Calculated properties

HSE run on Sr2CaBN3 in P4/mmm, (110) surface, 7.8 Å film finished: average nearest-neighbour interatomic distance = 1.933 Å, film thickness (nucleus to nucleus) = 5.409 Å, minimum interatomic distance = 1.346 Å
r²SCAN run on Cu5In in No. 65, (100)-oriented surface, 3.8 Å film finished: average nearest-neighbour interatomic distance = 2.481 Å, film thickness (nucleus to nucleus) = 2.828 Å, minimum interatomic distance = 2.373 Å
GGA-PBEsol run on TiZnBi, (001)-oriented film, about 14 Å thick ({001} on the underlying tetragonal axes), with Sn for the outermost Bi finished: average nearest-neighbour interatomic distance = 2.771 Å, thickness between the outermost atoms = 10.86 Å, separation between a replacement atom and the closest atom in the rest of the thin film = 2.876 Å
HSE run on CdSnO3 (cadmium metastannate) in No. 161, (11-20)-oriented surface, 11.1 Å film finished: average nearest-neighbour interatomic distance = 2.053 Å, film thickness (nucleus to nucleus) = 10.13 Å, minimum interatomic distance = 1.958 Å
HSE run on Cu2HfS3 in No. 11, (100)-oriented surface, 18.1 Å film finished: average nearest-neighbour interatomic distance = 2.308 Å, film thickness (nucleus to nucleus) = 16.24 Å, minimum interatomic distance = 2.226 Å
GGA-PBEsol run on RhCo2Ni2Al5 in No. 123, (101)-oriented surface, 8.4 Å film finished: average nearest-neighbour interatomic distance = 2.420 Å, film thickness (nucleus to nucleus) = 7.836 Å, minimum interatomic distance = 2.360 Å
r²SCAN run on α-CV2, (110)-oriented surface, 10.6 Å film finished: average nearest-neighbour interatomic distance = 1.966 Å, film thickness (nucleus to nucleus) = 9.393 Å, minimum interatomic distance = 1.887 Å
r²SCAN run on Pb3Sn2SeTe4 in No. 44, (100)-oriented surface, 4.5 Å film finished: average nearest-neighbour interatomic distance = 2.924 Å, film thickness (nucleus to nucleus) = 2.131 Å, minimum interatomic distance = 2.726 Å
GGA-PBEsol run on Sr2Mn3As2O2 in No. 139, (100)-oriented surface, 5.8 Å film finished: average nearest-neighbour interatomic distance = 2.265 Å, film thickness (nucleus to nucleus) = 3.985 Å, minimum interatomic distance = 1.949 Å
GGA-PBEsol run on AgCu3, (110)-oriented film, about 8 Å thick ({100} on the underlying cubic axes), with Rh for the outermost Ag finished: average nearest-neighbour interatomic distance = 2.485 Å, thickness between the outermost atoms = 5.636 Å, separation between a replacement atom and the closest atom in the rest of the thin film = 2.623 Å
r²SCAN run on Zr2RuGa3 in No. 194, (10-10)-oriented surface, 13.5 Å film finished: average nearest-neighbour interatomic distance = 2.714 Å, film thickness (nucleus to nucleus) = 12.41 Å, minimum interatomic distance = 2.526 Å
r²SCAN run on Y2MnGa3 in No. 194, (10-10)-oriented surface, 14.3 Å film finished: average nearest-neighbour interatomic distance = 2.815 Å, film thickness (nucleus to nucleus) = 13.11 Å, minimum interatomic distance = 2.644 Å
GGA-PBEsol run on PtAg3, (11-20)-oriented film, about 8 Å thick ({110} on the underlying cubic axes), with Mg for the outermost Ag finished: average nearest-neighbour interatomic distance = 2.705 Å, thickness between the outermost atoms = 7.220 Å, separation between a replacement atom and the closest atom in the rest of the thin film = 2.592 Å
r²SCAN run on MgPtPdAl in No. 216, (110)-oriented surface, 17.4 Å film finished: average nearest-neighbour interatomic distance = 2.632 Å, film thickness (nucleus to nucleus) = 15.80 Å, minimum interatomic distance = 2.544 Å
r²SCAN run on HfNb2VN4 in P3m1, (11-20) surface, 5.9 Å film finished: average nearest-neighbour interatomic distance = 2.056 Å, film thickness (nucleus to nucleus) = 4.600 Å, minimum interatomic distance = 1.925 Å
HSE run on Cs2Li3At5 in No. 12, (010)-oriented surface, 9.6 Å film finished: average nearest-neighbour interatomic distance = 3.041 Å, film thickness (nucleus to nucleus) = 8.722 Å, minimum interatomic distance = 2.727 Å
r²SCAN run on TiRu4Ge3 in No. 139, (100)-oriented surface, 10.6 Å film finished: average nearest-neighbour interatomic distance = 2.530 Å, film thickness (nucleus to nucleus) = 8.957 Å, minimum interatomic distance = 2.444 Å
GGA-PBEsol run on Rh4CoGa5 in No. 123, (110)-oriented surface, 4.2 Å film finished: average nearest-neighbour interatomic distance = 2.528 Å, film thickness (nucleus to nucleus) = 2.411 Å, minimum interatomic distance = 2.431 Å
GGA-PBEsol run on SrCa8Bi6 in R-3, (10-11) surface, 14.8 Å film finished: average nearest-neighbour interatomic distance = 3.137 Å, film thickness (nucleus to nucleus) = 14.01 Å, minimum interatomic distance = 2.992 Å
GGA-PBEsol run on NiAu2In, (100)-oriented film, about 8 Å thick ({110} on the underlying tetragonal axes), with Al for the outermost In finished: average nearest-neighbour interatomic distance = 2.610 Å, thickness between the outermost atoms = 5.975 Å, separation between a replacement atom and the closest atom in the rest of the thin film = 2.601 Å
r²SCAN run on Pt4CuGa in No. 12, (100)-oriented surface, 11.0 Å film finished: average nearest-neighbour interatomic distance = 2.594 Å, film thickness (nucleus to nucleus) = 8.897 Å, minimum interatomic distance = 2.564 Å
GGA-PBEsol run on BaPd2GaSb in No. 129, (100)-oriented surface, 4.6 Å film finished: average nearest-neighbour interatomic distance = 2.658 Å, film thickness (nucleus to nucleus) = 2.709 Å, minimum interatomic distance = 2.480 Å
GGA-PBEsol run on MnFe3CoNi in P4mm, (110) surface, 3.5 Å film finished: average nearest-neighbour interatomic distance = 2.388 Å, film thickness (nucleus to nucleus) = 1.993 Å, minimum interatomic distance = 2.322 Å
HSE run on RbScTe2 in No. 194, (11-20)-oriented surface, 6.4 Å film finished: average nearest-neighbour interatomic distance = 3.008 Å, film thickness (nucleus to nucleus) = 5.465 Å, minimum interatomic distance = 2.747 Å
r²SCAN run on MgScAu2 in No. 225, (110)-oriented surface, 9.3 Å film finished: average nearest-neighbour interatomic distance = 2.819 Å, film thickness (nucleus to nucleus) = 7.036 Å, minimum interatomic distance = 2.794 Å
r²SCAN run on LaZrNi2Ge2 in No. 164, (11-20)-oriented surface, 6.3 Å film finished: average nearest-neighbour interatomic distance = 2.549 Å, film thickness (nucleus to nucleus) = 4.388 Å, minimum interatomic distance = 2.405 Å
HSE run on Sr4PbS5 in No. 139, (100)-oriented surface, 8.4 Å film finished: average nearest-neighbour interatomic distance = 2.850 Å, film thickness (nucleus to nucleus) = 6.414 Å, minimum interatomic distance = 2.769 Å
r²SCAN run on Hf2MnIr in No. 123, (110)-oriented surface, 4.5 Å film finished: average nearest-neighbour interatomic distance = 2.669 Å, film thickness (nucleus to nucleus) = 2.487 Å, minimum interatomic distance = 2.664 Å
r²SCAN run on ZrTiB4 in P6/mmm, (11-20) surface, 7.7 Å film finished: average nearest-neighbour interatomic distance = 1.970 Å, film thickness (nucleus to nucleus) = 6.465 Å, minimum interatomic distance = 1.709 Å
GGA-PBEsol run on NbRh in No. 51, (001)-oriented surface, 4.8 Å film finished: average nearest-neighbour interatomic distance = 2.640 Å, film thickness (nucleus to nucleus) = 2.596 Å, minimum interatomic distance = 2.640 Å
r2SCAN+D3(BJ) run on Ga2SeS in No. 164, atomically thin sheet, 3 layers finished: average nearest-neighbour interatomic distance = 2.393 Å, thickness between the outermost atoms = 20.55 Å, average spacing between adjacent layers = 7.942 Å
r²SCAN run on AuSbS2 in No. 2, (001)-oriented surface, 11.9 Å film finished: average nearest-neighbour interatomic distance = 2.323 Å, film thickness (nucleus to nucleus) = 9.566 Å, minimum interatomic distance = 2.285 Å